First-principles data

[r2SCAN] copper vanadium selenide (Cu3VSe4) in No. 215: optical permittivity ε_opt = 8.02
[r2SCAN] BiCd2O2(PO4) in No. 33: optical permittivity ε_opt = 3.81, min ω_opt(Γ) = 26 cm-1, max. Gamma-point phonon frequency (incl. LO/TO splitting) = 1092 cm-1